Computed values

orthorhombic PdSn, -1% (100) biaxial strain / r²SCAN / density of states within about 0.2 eV of the Fermi level 0.224 states/eV per atom / mean in-plane stress, positive in tension -0.978 GPa
MnFePd6 in Fm-3m / PET-OMat-S (machine-learned potential) / lowest optical phonon at the zone centre (negative if imaginary) 59.74 cm⁻¹
tetragonal ordered Ga0.5Al0.5Sb in P-4m2 / PBE+D3(BJ) / energy of formation -0.09 eV per atom
tetragonal rutile VO2, +1.6% (100) biaxial strain / PBEsol / lattice constant c 2.851 Å / density 4.708 g/cm³ / mean distance to the nearest neighbour 1.917 Å / shortest distance from O to its first shell of neighbours 1.917 Å / longest distance from O to its first shell of neighbours 1.924 Å / strain normal to the (100) plane -2.008 % [experiment: unstrained VO2 (C4 (rutile type), P42/mnm): density 4.65 g/cm³; unstrained VO2 (rutile, P42/mnm): a = 4.554, c = 2.856 Å (high-temperature metallic phase)]